First-principles data

Ca4Pd2Au3 (P-3m1, #164); r²SCAN; interband ε2 (0.5 eV): 90; interband ε2 (0.75 eV): 41; interband ε2 (1 eV): 32; interband ε2 (1.25 eV): 26; interband ε2 (1.5 eV): 26; interband ε2 (2 eV): 11
Mg2RuGa3 (P6_3/mmc, #194); r²SCAN; interband ε2 (3 eV): 19; interband ε2 (5 eV): 12
Y6AgZn5 (Cmmm); r²SCAN; interband ε2 (3 eV): 12; interband ε2 (5 eV): 4.1
Mg3Au2Ga (P4/mmm, #123); r²SCAN; interband ε2 (3 eV): 4.9; interband ε2 (5 eV): 2.5
ZnSe (Fm-3m); r²SCAN; interband ε2 (0.5 eV): 0.00; interband ε2 (0.75 eV): 0.00; interband ε2 (1 eV): 0.00; interband ε2 (1.25 eV): 0.00; interband ε2 (1.5 eV): 0.00; interband ε2 (2 eV): 0.04
HfPd2Zn (P4/mmm); r²SCAN; interband ε2 (0.5 eV): 80; interband ε2 (0.75 eV): 38; interband ε2 (1 eV): 26; interband ε2 (1.25 eV): 14; interband ε2 (1.5 eV): 13; interband ε2 (2 eV): 11
MgRh3Ir2 (C2/m, #12); r²SCAN; interband ε2 (3 eV): 16; interband ε2 (5 eV): 5.9
Zr2Al5Si (Pbam, #55); r²SCAN; interband ε2 (3 eV): 16; interband ε2 (5 eV): 13
Lu3Rh9Sn3Si2 (P-62m, #189); r²SCAN; interband ε2 (0.5 eV): 59; interband ε2 (0.75 eV): 44; interband ε2 (1 eV): 44; interband ε2 (1.25 eV): 33; interband ε2 (1.5 eV): 24; interband ε2 (2 eV): 19
Ta2PdS5 (C2/m, #12); r²SCAN; interband ε2 (0.5 eV): 11; interband ε2 (0.75 eV): 21; interband ε2 (1 eV): 13; interband ε2 (1.25 eV): 6.4; interband ε2 (1.5 eV): 5.6; interband ε2 (2 eV): 4.9
Mg3Pd12Bi (P4/mmm, #123); r²SCAN; interband ε2 (0.5 eV): 96; interband ε2 (0.75 eV): 62; interband ε2 (1 eV): 40; interband ε2 (1.25 eV): 33; interband ε2 (1.5 eV): 28; interband ε2 (2 eV): 23
CaYRh2 (Fm-3m, #225); r²SCAN; interband ε2 (0.5 eV): 28; interband ε2 (0.75 eV): 30; interband ε2 (1 eV): 35; interband ε2 (1.25 eV): 21; interband ε2 (1.5 eV): 13; interband ε2 (2 eV): 8.7
ScZr2Zn (Cm, #8); r²SCAN; interband ε2 (3 eV): 15; interband ε2 (5 eV): 6.7
Mg3AuGa3 (C2/m, #12); r²SCAN; interband ε2 (0.5 eV): 100; interband ε2 (0.75 eV): 53; interband ε2 (1 eV): 34; interband ε2 (1.25 eV): 24; interband ε2 (1.5 eV): 24; interband ε2 (2 eV): 28
Sc5Ni4Pd (P4/mmm, #123); r²SCAN; interband ε2 (0.5 eV): 18; interband ε2 (0.75 eV): 18; interband ε2 (1 eV): 15; interband ε2 (1.25 eV): 8.4; interband ε2 (1.5 eV): 6.6; interband ε2 (2 eV): 6.1
LaIrPdSn2 (P4/nmm, #129); r²SCAN; interband ε2 (0.5 eV): 33; interband ε2 (0.75 eV): 24; interband ε2 (1 eV): 21; interband ε2 (1.25 eV): 20; interband ε2 (1.5 eV): 25; interband ε2 (2 eV): 15
La8SnBi4Te3 (R-3m, #166); r2SCAN+rVV10; interband ε2 (0.5 eV): 4.1; interband ε2 (0.75 eV): 2.8; interband ε2 (1 eV): 7.5; interband ε2 (1.25 eV): 6.7; interband ε2 (1.5 eV): 6.8; interband ε2 (2 eV): 8.7
AuCu3-type ThSn3; r²SCAN; interband ε2 (3 eV): 15; interband ε2 (5 eV): 8.6
Pa3Pd2Si4 (C2/m, #12); r²SCAN; interband ε2 (3 eV): 11; interband ε2 (5 eV): 12
Y3MgCu4 (R-3m, #166); r²SCAN; interband ε2 (3 eV): 7.3; interband ε2 (5 eV): 7.1
Sr4YIn5 (P4/mmm, #123); r²SCAN; interband ε2 (0.5 eV): 74; interband ε2 (0.75 eV): 26; interband ε2 (1 eV): 18; interband ε2 (1.25 eV): 18; interband ε2 (1.5 eV): 17; interband ε2 (2 eV): 15
SrLa2Ni (R3m, #160); r²SCAN; interband ε2 (0.5 eV): 60; interband ε2 (0.75 eV): 44; interband ε2 (1 eV): 32; interband ε2 (1.25 eV): 24; interband ε2 (1.5 eV): 18; interband ε2 (2 eV): 11
PbMo6Se8 (R-3); r²SCAN; interband ε2 (0.5 eV): 6.9; interband ε2 (0.75 eV): 9.1; interband ε2 (1 eV): 5.0; interband ε2 (1.25 eV): 2.8; interband ε2 (1.5 eV): 6.8; interband ε2 (2 eV): 11
Mg2IrPt (Fm-3m, #225); r²SCAN; interband ε2 (0.5 eV): 26; interband ε2 (0.75 eV): 24; interband ε2 (1 eV): 22; interband ε2 (1.25 eV): 25; interband ε2 (1.5 eV): 24; interband ε2 (2 eV): 16